VTl₂F₄ (I4/mmm) by PBEsol+DMFT → largest long-lived d-shell local moment in the paramagnetic state 2.957 μ_B, instantaneous d-shell moment (maximum over sites) 2.998 μ_B